Simulation summary

[PBEsol] L12 Pb₃U (remark: not the ground state): lattice constant a = 4.731 angstrom [measured: a = 4.792 Å (L12, X-ray powder diffraction)]
[r2SCAN] Tl₅Te₂Br in I4/mcm, #140, neutral tellurium on the bromine site (Te_Br), supercell of 32 atoms: mean outward NN displacement Δr around the defect = -0.087 angstrom, maximum displacement of a host atom from its unrelaxed position = 0.101 angstrom